## Zn4SiGe3O12 (Cm)
HSE06 hybrid DFT results
remark: doubtful: it includes the strain energy of another functional's geometry
ΔH_mix relative to ZnSiO₃ (Ibam) and ZnGeO₃ (Ibam): 5.674 meV per atom